First-principles data

Formula; Space group; Theory; Superconducting transition temperature for μ* = 0.10 [K]; Superconducting transition temperature for μ* = 0.16 [K]
Zr2CuSb3; P-4m2, tetragonal; PBEsol + SOC; 0.83; 0.15
NaCl-type InTe; -; DFT (r2SCAN); 4.3; 2.5
Ba2IrO3; Immm, orthorhombic; DFT (r2SCAN); 0.00; 0.00
Hf2TlC MAX phase; -; PBEsol + SOC; 0.00; 0.00